First-principles data

V$_{6}$CoPd (Pm-3)
functional: r2SCAN
ρ$_{calc}$: 7.51 g/cm^3
E$_{hull}$ (compound itself excluded from the hull): 26 meV/atom
cohesive energy: 4.74 eV/atom
total DOS at the Fermi energy: 0.97 per eV per atom

rhombohedral Bi2Se3 (R-3m)
functional: r2SCAN+rVV10
ρ$_{calc}$: 7.48 g/cm^3
cohesive energy: 3.08 eV/atom
experiment: density 7.51 g/cm³ (tetradymite), cohesive energy 2.62 eV per atom (heats of formation)

CaNi$_{4}$Ga$_{8}$ (I4/mmm)
functional: r2SCAN
ρ$_{calc}$: 7.48 g/cm^3
E$_{hull}$ (compound itself excluded from the hull): 74 meV/atom
cohesive energy: 3.72 eV/atom
total DOS at the Fermi energy: 0.31 per eV per atom

HfFeSi (Pnma)
functional: PBEsol
ρ$_{calc}$: 10.28 g/cm^3
E$_{hull}$ (compound itself excluded from the hull): -55 meV/atom
total DOS at the Fermi energy: 0.37 per eV per atom

Co8InB15O32 (P1)
functional: r2SCAN+U
ρ$_{calc}$: 4.56 g/cm^3

Nb$_{4}$O$_{5}$ (P4$_{2}$/nmc)
functional: r2SCAN+rVV10
ρ$_{calc}$: 7.07 g/cm^3
E$_{hull}$ (compound itself excluded from the hull): -4 meV/atom
cohesive energy: 7.05 eV/atom

Zr4MoZn3 (P4/mmm)
functional: r2SCAN
ρ$_{calc}$: 7.35 g/cm^3
E$_{hull}$ (compound itself excluded from the hull): 11 meV/atom
cohesive energy: 4.36 eV/atom
total DOS at the Fermi energy: 0.61 per eV per atom

Ca$_{3}$UN$_{4}$ (I4/mmm)
functional: r2SCAN
ρ$_{calc}$: 5.84 g/cm^3
E$_{hull}$ (compound itself excluded from the hull): 12 meV/atom
cohesive energy: 5.36 eV/atom

NiAs-type PtSn (P6$_{3}$/mmc)
functional: PBEsol
ρ$_{calc}$: 13.01 g/cm^3
E$_{hull}$ (compound itself excluded from the hull): -77 meV/atom
total DOS at the Fermi energy: 0.36 per eV per atom
experiment: density 13.18 g/cm³ (niggliite, nickeline group)

Sc$_{5}$Sb$_{2}$Te$_{2}$ (Cmce)
functional: r2SCAN+rVV10
ρ$_{calc}$: 5.70 g/cm^3
E$_{hull}$ (compound itself excluded from the hull): 84 meV/atom
cohesive energy: 4.62 eV/atom
total DOS at the Fermi energy: 0.84 per eV per atom

Fe$_{31}$Pd$_{32}$P (I4/mmm)
functional: r2SCAN
ρ$_{calc}$: 9.78 g/cm^3
E$_{hull}$ (compound itself excluded from the hull): 26 meV/atom
cohesive energy: 4.48 eV/atom
total DOS at the Fermi energy: 0.54 per eV per atom

PtC$_{4}$O$_{2}$N$_{2}$H$_{10}$Cl$_{2}$ (P-1)
functional: r2SCAN+rVV10
ρ$_{calc}$: 3.02 g/cm^3
E$_{hull}$ (compound itself excluded from the hull): 160 meV/atom
cohesive energy: 4.22 eV/atom

Sc$_{3}$MgN (Pm-3m)
functional: r2SCAN
ρ$_{calc}$: 3.13 g/cm^3
E$_{hull}$ (compound itself excluded from the hull): -4 meV/atom
cohesive energy: 4.61 eV/atom
total DOS at the Fermi energy: 0.77 per eV per atom

O3-NaScO$_{2}$ (R-3m)
functional: r2SCAN+rVV10
ρ$_{calc}$: 3.60 g/cm^3
E$_{hull}$ (compound itself excluded from the hull): -199 meV/atom
cohesive energy: 5.92 eV/atom

Ge$_{2}$ON$_{2}$ (Cmc2$_{1}$)
functional: r2SCAN
ρ$_{calc}$: 4.55 g/cm^3
E$_{hull}$ (compound itself excluded from the hull): 4 meV/atom
cohesive energy: 4.69 eV/atom

Sc$_{6}$As$_{5}$Se (C2/m)
functional: r2SCAN+rVV10
ρ$_{calc}$: 4.94 g/cm^3
cohesive energy: 5.30 eV/atom
total DOS at the Fermi energy: 0.184 per eV per atom

Fe$_{5}$IrSi$_{2}$ (P-4m2)
functional: OFR2
ρ$_{calc}$: 9.68 g/cm^3
total DOS at the Fermi energy: 0.53 per eV per atom

Na$_{2}$Sn$_{2}$Se$_{3}$ (C2/c)
functional: r2SCAN+rVV10
ρ$_{calc}$: 4.48 g/cm^3
cohesive energy: 3.27 eV/atom

ZrHg$_{3}$ (Pm-3m)
functional: PBEsol
ρ$_{calc}$: 13.87 g/cm^3
E$_{hull}$ (compound itself excluded from the hull): -28 meV/atom
total DOS at the Fermi energy: 0.83 per eV per atom

GdCo$_{2}$B$_{2}$ (I4/mmm)
functional: r2SCAN
ρ$_{calc}$: 8.21 g/cm^3
E$_{hull}$ (compound itself excluded from the hull): -65 meV/atom
cohesive energy: 5.66 eV/atom
total DOS at the Fermi energy: 0.33 per eV per atom

La32PN31 (P4mm)
functional: r2SCANh
ρ$_{calc}$: 6.70 g/cm^3
E$_{hull}$ (compound itself excluded from the hull): 22 meV/atom

NdRh3B2 (No. 191)
functional: r2SCAN+rVV10
ρ$_{calc}$: 9.86 g/cm^3
E$_{hull}$ (compound itself excluded from the hull): 4 meV/atom
total DOS at the Fermi energy: 0.48 per eV per atom

Y$_{16}$Hf$_{15}$ZrO$_{56}$ (R-3m)
functional: r2SCAN
ρ$_{calc}$: 7.38 g/cm^3
E$_{hull}$ (compound itself excluded from the hull): 35 meV/atom
cohesive energy: 7.54 eV/atom

ErAgSn (P63mc)
functional: r2SCAN
ρ$_{calc}$: 9.40 g/cm^3
E$_{hull}$ (compound itself excluded from the hull): -89 meV/atom
total DOS at the Fermi energy: 0.12 per eV per atom